Computed values

GeW4Se10 (space group #164), cell parameters taken from HfW4Se10 by rev-vdW-DF2 → density of states within about 0.4 eV of the Fermi level 0.468 states/eV per atom